orthorhombic Al4Co2MoW (space group Pmm2), (001)-plane biaxial strain: -1%; PBE (remark: not the ground state); lattice constant a 3.473 Å; lattice constant b 3.820 Å; lattice constant c 8.310 Å; density 7.613 g/cm³; mean distance to the nearest neighbour 2.581 Å; shortest distance from Co to its first shell of neighbours 2.573 Å
Ba2PbTiO6 (space group Pmm2), -1.2% uniaxial strain along [100]; r2SCAN; lattice constant a 4.104 Å; lattice constant b 8.246 Å; lattice constant c 4.256 Å; density 7.214 g/cm³; mean distance to the nearest neighbour 2.147 Å; shortest distance from Pb to its first shell of neighbours 2.052 Å
ScVHg (space group I4mm); PBEsol (remark: not the ground state); lattice constant a 2.981 Å; lattice constant c 12.32 Å; density 8.994 g/cm³; mean distance to the nearest neighbour 2.871 Å
hexagonal CdGeAs4N2 (space group P-6m2); PBEsol; lattice constant a 2.953 Å; lattice constant c 17.48 Å; density 6.451 g/cm³; mean distance to the nearest neighbour 2.461 Å
Ta2Ru2Ni3Si8 (space group R3m); PBEsol; lattice constant a 3.877 Å; lattice constant c 50.44 Å; density 7.318 g/cm³; mean distance to the nearest neighbour 2.392 Å; shortest distance from Si to its first shell of neighbours 2.321 Å; longest distance from Si to its first shell of neighbours 2.981 Å
monoclinic SnInAu4 (space group C2); PBEsol; lattice constant a 8.708 Å; lattice constant b 4.918 Å; lattice constant c 6.423 Å; density 14.60 g/cm³; mean distance to the nearest neighbour 2.840 Å; β of the conventional cell 122.3 °
orthorhombic VMnBa2O6 (space group Pmm2); PBEsol; lattice constant a 3.915 Å; lattice constant b 7.719 Å; lattice constant c 3.993 Å; density 6.559 g/cm³; mean distance to the nearest neighbour 2.050 Å
monoclinic ScLuSi2O7 (space group C2), -0.75% axial strain in the [100] direction; PBE; lattice constant a 6.613 Å; lattice constant b 8.734 Å; lattice constant c 4.752 Å; density 4.807 g/cm³; mean distance to the nearest neighbour 1.734 Å; shortest distance from Lu to its first shell of neighbours 2.178 Å